Calculations on HfSiS (No. 129) with r²SCAN yield a hyperbolic window width ΔE of 0.37 eV, a chroma of 2, a perceptual lightness L* of 71.3, an a* (+ red, − green) of 0.00, a CIELAB b* of 2 and a plasma energy (minimum over polarisation directions) of 1.23 eV.
Calculations on NdPr2Si2 (No. 127) with r²SCAN yield a hyperbolic window width ΔE of 0.00 eV, a chroma of 4, a perceptual lightness L* of 73, an a* (+ red, − green) of 2, a CIELAB b* of 3 and a plasma energy (minimum over polarisation directions) of 2.33 eV.
Calculations on Co2Fe (No. 123) with r²SCAN yield a hyperbolic window width ΔE of 0.00 eV, a chroma of 3, a perceptual lightness L* of 76, an a* (+ red, − green) of 3, a CIELAB b* of -1 and a plasma energy (minimum over polarisation directions) of 6.99 eV.
With r²SCAN, we obtain for MoTi3 (No. 63) a hyperbolic window width ΔE of 0.00 eV, a chroma of 5, a perceptual lightness L* of 78, an a* (+ red, − green) of 3, a CIELAB b* of 4 and a plasma energy (minimum over polarisation directions) of 3.50 eV.
With r²SCAN, we obtain for fcc Al a hyperbolic window width ΔE of 0.00 eV, a chroma of 1, a perceptual lightness L* of 95.4, an a* (+ red, − green) of -1, a CIELAB b* of -1 and a plasma energy (minimum over polarisation directions) of 12.37 eV.
With r²SCAN, we obtain for ZnLa3Si3 (No. 44) a hyperbolic window width ΔE of 0.00 eV, a chroma of 5, a perceptual lightness L* of 73.4, an a* (+ red, − green) of 3, a CIELAB b* of 4 and a plasma energy (minimum over polarisation directions) of 0.64 eV.
With r²SCAN, we obtain for rock-salt TaN a hyperbolic window width ΔE of 0.00 eV, a chroma of 2, a perceptual lightness L* of 96, an a* (+ red, − green) of 2, a plasma energy (minimum over polarisation directions) of 10.99 eV and an intermediate principal plasma energy normalized to the largest of 1.
With r²SCAN, we obtain for Ho2HgPb3 (Cmmm) a hyperbolic window width ΔE of 0.00 eV, a chroma of 3, a perceptual lightness L* of 83, an a* (+ red, − green) of 1, a CIELAB b* of 3 and a plasma energy (minimum over polarisation directions) of 4.80 eV.
With r²SCAN, we obtain for Ni2Si (Pnma) a hyperbolic window width ΔE of 0.00 eV, a chroma of 5, a perceptual lightness L* of 76.5, an a* (+ red, − green) of 1, a CIELAB b* of 5 and a plasma energy (minimum over polarisation directions) of 4.24 eV.
With r²SCAN, we obtain for ZnCo2Si (No. 123) a hyperbolic window width ΔE of 0.00 eV, a chroma of 6, a perceptual lightness L* of 77, an a* (+ red, − green) of 2, a CIELAB b* of 6 and a plasma energy (minimum over polarisation directions) of 4.19 eV.
Calculations on MgLa2N2 (No. 139) with r²SCAN yield a hyperbolic window width ΔE of 0.97 eV, a chroma of 15, a perceptual lightness L* of 70, an a* (+ red, − green) of -3, a CIELAB b* of 15 and a plasma energy (minimum over polarisation directions) of 2.37 eV.
Calculations on Cu3Ni (No. 65) with r²SCAN yield a hyperbolic window width ΔE of 0.00 eV, a chroma of 5, a perceptual lightness L* of 85.6, an a* (+ red, − green) of 0.00, a CIELAB b* of 5 and a plasma energy (minimum over polarisation directions) of 6.55 eV.
Calculations on parkerite-type Bi2Ni3S2 with r²SCAN yield a hyperbolic window width ΔE of 0.00 eV, a chroma of 1, a perceptual lightness L* of 76.5, an a* (+ red, − green) of 1, a CIELAB b* of 0.0 and a plasma energy (minimum over polarisation directions) of 3.25 eV.
With r2SCAN+rVV10, we obtain for V2CrTe4 (No. 8) a hyperbolic window width ΔE of 0.00 eV, a chroma of 3, a perceptual lightness L* of 65, an a* (+ red, − green) of 0.00, a CIELAB b* of -3 and a plasma energy (minimum over polarisation directions) of 1.09 eV.
Calculations on SnRh2La2 (No. 127) with r²SCAN yield a hyperbolic window width ΔE of 0.00 eV, a chroma of 3, a perceptual lightness L* of 76, an a* (+ red, − green) of 2, a CIELAB b* of -1 and a plasma energy (minimum over polarisation directions) of 3.34 eV.
Calculations on Ti5CN4 (No. 166) with r²SCAN yield a hyperbolic window width ΔE of 0.00 eV, a chroma of 26, a perceptual lightness L* of 64, an a* (+ red, − green) of 23, a CIELAB b* of 12 and a plasma energy (minimum over polarisation directions) of 6.34 eV.
With r²SCAN, we obtain for Sn3Mg5K2 (No. 139) a hyperbolic window width ΔE of 0.10 eV, a chroma of 3, a perceptual lightness L* of 80, an a* (+ red, − green) of -3, a CIELAB b* of 0.0 and a solar absorptivity of a planar surface of 51 %.
Calculations on HfMoSi (Pnma) with r²SCAN yield a hyperbolic window width ΔE of 0.00 eV, a chroma of 3, a perceptual lightness L* of 77.7, an a* (+ red, − green) of -3, a CIELAB b* of 2 and a plasma energy (minimum over polarisation directions) of 2.81 eV.
Calculations on InHf3O (No. 63) with r²SCAN yield a hyperbolic window width ΔE of 0.00 eV, a chroma of 2, a perceptual lightness L* of 74.3, an a* (+ red, − green) of 0.00, a CIELAB b* of -2 and a plasma energy (minimum over polarisation directions) of 2.33 eV.
With r²SCAN, we obtain for AlPt2Pa (No. 194) a hyperbolic window width ΔE of 0.00 eV, a chroma of 7, a perceptual lightness L* of 72.1, an a* (+ red, − green) of 2, a CIELAB b* of 6 and a plasma energy (minimum over polarisation directions) of 3.30 eV.
With r²SCAN, we obtain for CuZr4O2 (No. 63) a hyperbolic window width ΔE of 0.00 eV, a chroma of 3, a perceptual lightness L* of 78.9, an a* (+ red, − green) of -1, a CIELAB b* of 3 and a plasma energy (minimum over polarisation directions) of 2.74 eV.
With r²SCAN, we obtain for InTi2C MAX phase a hyperbolic window width ΔE of 0.00 eV, a chroma of 5, a perceptual lightness L* of 77, an a* (+ red, − green) of -1, a CIELAB b* of 5 and a plasma energy (minimum over polarisation directions) of 1.83 eV.
Calculations on Rh2SnSi (Pmmn) with r²SCAN yield a hyperbolic window width ΔE of 0.00 eV, a chroma of 5, a perceptual lightness L* of 76, an a* (+ red, − green) of -2, a CIELAB b* of 5 and a plasma energy (minimum over polarisation directions) of 4.20 eV.
Calculations on Sn4La3 (No. 63) with r²SCAN yield a hyperbolic window width ΔE of 0.00 eV, a chroma of 3, a perceptual lightness L* of 77, an a* (+ red, − green) of 0.00, a CIELAB b* of 3 and a plasma energy (minimum over polarisation directions) of 1.80 eV.